Computed values

Formula & Symmetry & Case & Theory & Remark & Result & expt. \\
\hline
zincblende SiGe (110) & - & 11.9 Å thick hydrogen-passivated film & DFT (PBE) & - & electron affinity 3.49 eV & - \\
monoclinic Al$_{8}$C$_{3}$Ge$_{3}$ & Cm & - & DFT-LDA & - & volume 15.4 Å³/atom & - \\
monoclinic indium aluminum nitride (InAlN$_{2}$) & Pm & - & r2SCAN+rVV10 & - & computed band gap 1.21 eV & Al0.5In0.5N (alloy, wurtzite, P63mc): optical gap 2.56 eV (film, sputtered on sapphire, degenerate n-type 10^20-10^21 cm-3, Burstein-Moss shifted) \\
cubic Ag$_{8}$S$_{3}$O & F-43m & - & DFT (PBEsol) & - & electron effective mass 0.38 m_e & - \\
trigonal Ga$_{2}$AlPAs$_{2}$ (11-20) & P3m1 & d$_{slab}$ = 4.0 Å & PBEsol+D3 & - & electron affinity 3.64 eV & - \\
HfSnSe2Te2 & Pm & - & MACE-MPA-0 (machine-learned potential) & doubtful: it includes the strain energy of another functional's geometry & formation energy -0.63 eV/atom & - \\
tetragonal CoNiIn$_{2}$ intermetallic & P4/mmm & - & DFT (PBEsol) & doubtful: it includes the strain energy of another functional's geometry & formation energy 0.05 eV/atom & - \\
rhombohedral CdZn$_{4}$S$_{4}$Te (010) & R3m & d$_{slab}$ = 8.0 Å & DFT (PBE) & - & computed band gap 1.68 eV & - \\